Simulation summary

HSE06 hybrid DFT predicts that a Si–Al defect pair (Si_Hf–Al_Zr) in HZO (HfZrO4) (space group Pc, No. 7) (atomically ordered alloy, global-minimum geometry for each charge state q) (remark: not checked against measurements) has a trace of the relaxation volume tensor for q = -1, EF at the VBM of -5.9 Å^3, a relaxation volume in charge state -1 with the Fermi level at the conduction band minimum of -7.7 Å^3, a dΔE_f/dε for (001) in-plane biaxial strain (positive in tension), q = -1, εF = 0 at the VBM of 106 meV/% and a first derivative of the defect formation energy with respect to tensile strain, [100] uniaxial stress, q = -1, Fermi level pinned at the top of the valence band of -74 meV/%.
GGA-PBEsol predicts that atomic iodine adsorbed on the (0001) surface of ruthenium metal (Ru) (space group P6_3/mmc, No. 194) ((01-19) vicinal slab, no reconstruction, alternating A/B steps, avg. terrace width 10.5 Å, coverage: 1 I per 8.1 Å of step, site: hcp at B step (close-packed, triangular microfacet), I-Ru bonds: 1 edge + 2 terrace) has a Δz above the unrelaxed step-edge atoms of 2.11 Å, a lateral position relative to the bulk-terminated step edge (lower-terrace side positive) of -1.47 Å and a minimum I-Ru distance of 2.67 Å.